PBEsol predicts that the (11-20) surface of AuAgAl [R3m] (4.4 Å film) has an E_vac − EF of 4.7 eV.
BLYP predicts that the (010) surface of TiPdSi2 [P21/m] (7.0 Å film) has an E_vac − EF of 4.0 eV.
PBEsol gives the (1 1 0) surface of Mo3MnAl2 [P4mm] (4.4 Å film) (remark: doubtful) an E_vac − EF of 4.8 eV.
r2SCAN+D3(BJ) gives the (1 1 0) surface of rocksalt LaSe (12.8 Å film) an E_vac − EF of 2.3 eV.
RPBE gives the (1 1 0) surface of Heusler Ni2MnSn [Fm-3m] (8.6 Å film) an E_vac − EF of 4.1 eV.
PBE predicts that the (1 0 0) surface of NbMo [Cmmm] (11.3 Å film) has an E_vac − EF of 3.7 eV.
LDA predicts that the (11-20) surface of AgIn [P3m1] (7.8 Å film) has an E_vac − EF of 4.2 eV.
PBEsol gives the (11-20) surface of ordered Hf0.5Zr0.5Se2 [R-3m] (9.9 Å film) an E_vac − EF of 4.9 eV.